a-HfO2 (6.7 OH/nm²), reaction Hf(NMe2)4 → HfC8H24N4(H)* (in which the surface's O-H bond parts, with what it took from the surface in brackets; Hf(NMe2)4 = tetrakis(dimethylamido)hafnium) at a full inhibitor layer of HCOOH (bound by HCOOH + OH* → CHO2* + H2O; 6.7 per nm²), less one molecule per cell,, in-plane cell area 1.19 nm² / rev-vdW-DF2//r2SCAN+rVV10 (remark: not checked against measurements; one patch of a glass that a learned potential made) / reaction energy from the separated reactants to the adsorbed products -0.86 eV